DFT results

Crystal, Space group, System, Method, Result, experiment
Pt3Ni2Al, Cmmm, -, SevenNet-0 (machine-learned potential), shear modulus (Hill average) 54.42 GPa; Young's modulus (Hill average) 149.6 GPa; Poisson's ratio (Hill average) 0.375; longitudinal speed of sound in a polycrystal 4.313 km/s; transverse speed of sound in a polycrystal 1.931 km/s; elastic Debye temperature 270.2 K, -
NaSbTe2, Amm2, P1 order with 50% unlike pairs, PET-OMat-S (machine-learned potential), shear modulus (Hill average) 16.08 GPa; Young's modulus (Hill average) 39.12 GPa; highest zone-centre vibration of the computed cell 161.4 cm⁻¹; energy relative to the C2/c order -0.926 meV/atom; Poisson's ratio (Hill average) 0.216; longitudinal speed of sound in a polycrystal 2.936 km/s, -
Pb2LaTaO6, C2/m, -, MACE-MPA-0 (machine-learned potential), shear modulus (Hill average) 36.42 GPa; Young's modulus (Hill average) 97.93 GPa; Poisson's ratio (Hill average) 0.344; longitudinal speed of sound in a polycrystal 4.198 km/s; transverse speed of sound in a polycrystal 2.045 km/s; elastic Debye temperature 272.4 K, -
Cd5ZnSe4Te2, P3m1, -, PET-OMat-S+D3(BJ) (machine-learned potential), shear modulus (Hill average) 13.86 GPa; Young's modulus (Hill average) 37.82 GPa; elastic constant C11 63.19 GPa; elastic constant C12 38.14 GPa; elastic constant C13 33.53 GPa; elastic constant C33 82.01 GPa, -
NbRu2Zn, Fm-3m, -, MACE-MPA-0 (machine-learned potential), shear modulus (Hill average) 102.4 GPa; Young's modulus (Hill average) 267.6 GPa; elastic constant C11 354.9 GPa; elastic constant C12 168.5 GPa; elastic constant C44 109.1 GPa; Poisson's ratio (Hill average) 0.307, -
LaNiNb2O7Br, P4/mmm, -, PET-OMat-S (machine-learned potential), shear modulus (Hill average) 56.37 GPa; Young's modulus (Hill average) 148.7 GPa; elastic constant C11 241.3 GPa; elastic constant C12 38.23 GPa; elastic constant C13 108.2 GPa; elastic constant C33 268.2 GPa, -
ordered Ba0.5Sr0.5TeO4, P-3m1, -, r²SCAN, shear modulus (Hill average) 12.10 GPa; Young's modulus (Hill average) 33.43 GPa; elastic constant C11 67.13 GPa; elastic constant C12 44.08 GPa; elastic constant C13 32.54 GPa, -
ordered BaZr0.5Ti0.5N2, P4mm, -, PET-MAD-S 1.6 (machine-learned potential), shear modulus (Hill average) 49.88 GPa; Young's modulus (Hill average) 129.1 GPa; elastic constant C11 168.0 GPa; elastic constant C12 123.4 GPa; elastic constant C13 64.10 GPa; elastic constant C33 130.4 GPa, -
ordered Sn0.5Ge0.5Te, P4/mmm, -, rVV10, shear modulus (Hill average) 30.65 GPa; Young's modulus (Hill average) 74.37 GPa; elastic constant C11 82.46 GPa; elastic constant C12 44.19 GPa; elastic constant C13 3.55 GPa; elastic constant C33 121.5 GPa, -
RbScTe2, R-3m, -, PET-OMat-S (machine-learned potential), shear modulus (Hill average) 17.56 GPa; Young's modulus (Hill average) 43.85 GPa; elastic constant C11 53.36 GPa; elastic constant C12 14.68 GPa; elastic constant C13 18.01 GPa; elastic constant C33 53.41 GPa, -
GaP, Pa-3, on the lattice of GaAs, GGA-PBEsol, shear modulus (Hill average) 46.50 GPa; Young's modulus (Hill average) 103.0 GPa; elastic constant C11 106.8 GPa; elastic constant C12 12.11 GPa; elastic constant C44 45.93 GPa; Poisson's ratio (Hill average) 0.107, "unstrained GaP (F-43m): shear modulus 56.5 GPa, Young's modulus 140 GPa, Poisson's ratio 0.31 (single crystal)"
Co5Cu3, Pmm2, -, PET-OMat-S (machine-learned potential), shear modulus (Hill average) 66.94 GPa; Young's modulus (Hill average) 178.1 GPa; Poisson's ratio (Hill average) 0.330; longitudinal speed of sound in a polycrystal 5.429 km/s; transverse speed of sound in a polycrystal 2.733 km/s; elastic Debye temperature 407.3 K, -